First-principles data

Task: estimate the r2SCAN+rVV10 result for barium-site strontium (Sr_Ba) in Ba2ZrRuO6 [P4/mmm, tetragonal] (1 out of 8).
Answer: electronic density of states near the Fermi level (within about 0.4 eV) 0.200 states/eV per atom, spin polarisation near the Fermi level -75.82 %, total spin moment per cell 8.41 μB and maximum local spin moment 1.171 μB